First-principles data

otherwise Cl-passivated Si(001)-2×1 surface with rebonded SB steps, reaction H* + H* → H2(g) (recombinative desorption) at two neighbouring rebonded atoms at a step's foot (Si-H and Si-H), 4.73 nm² cell
functional: rev-vdW-DF2//r2SCAN+rVV10
remark: not checked against measurements
reaction energy with products at infinite separation: 2.28 eV
reaction energy ΔE before by-product desorption, products adsorbed: 2.19 eV
energy of desorption of the gaseous product: 0.09 eV

dissociation of adsorbed C$_2$H$_5$ into C$_2$H$_4$* and H* on Si-terminated CoSi$_2$(111)
functional: optB88-vdW//rev-vdW-DF2
remark: not checked against measurements
energy of reaction with all species adsorbed separately: 0.68 eV

reaction Rh(EtCp)(CO)2* + O* → Rh(EtCp)(CO)* + CO2* on Rh(111)
functional: optB88-vdW//rev-vdW-DF2
remark: this method puts whole depositions too far uphill
energy of reaction with all species adsorbed separately: 0.36 eV

the reaction SiClF3* → SiF3* + Cl* on Si-terminated IrSi(011) (axes b < a < c)
functional: RPBE//rev-vdW-DF2
remark: not checked against measurements
energy of reaction with all species adsorbed separately: -1.20 eV

C-N bond scission in adsorbed CN to give C* + N* on Ni/Si-terminated NiSi(111)
functional: r2SCAN+rVV10//rev-vdW-DF2
remark: not checked against measurements; the surface itself rearranges
energy of reaction with all species adsorbed separately: -0.42 eV

reaction CHICO* + O* → CICO* + OH* on the Ru(0001) surface
functional: optB88-vdW//rev-vdW-DF2
remark: not checked against measurements
energy of reaction with all species adsorbed separately: 4.00 eV

amorphous Al$_2$O$_3$ surface with an OH density of 7.2 nm⁻², reaction [C5H7O2]* + MoO2Cl2 → Cl* + [C5H7O2]MoO2Cl* at a full inhibitor layer of acetylacetone (enol) (bound by Hacac + OH* → C5H7O2* + H2O; 3.6 per nm²), less one molecule per cell,, 1.11 nm² cell
functional: rev-vdW-DF2//r2SCAN+rVV10
remark: not checked against measurements; a surface atom is drawn up, over an unknown barrier; one patch of a glass that a learned potential made; the slab has a lower form
reaction energy with the products still adsorbed, referenced to the separated reactants: -0.10 eV

the reaction Hdmap* → dmap* + H* on Si-terminated NiSi2(111), Hdmap: 1-dimethylamino-2-propanol, dmap: 1-dimethylamino-2-propoxide
functional: optB88-vdW//rev-vdW-DF2
remark: not checked against measurements
energy of reaction with all species adsorbed separately: -1.18 eV